Computed values

According to rev-vdW-DF2//r2SCAN+rVV10, H2O adsorbed on a full inhibitor layer of (dimethylamino)trimethylsilane (bound by SiMe3(NMe2) → SiC5H14N* + ½ H2; 2.0 per nm²) on pristine W(110) (1.48 nm² supercell) (remark: r2SCAN+rVV10 missed its lab check on layers' densities and losses) has an energy of molecular adsorption, with negative values meaning bound of -0.21 eV.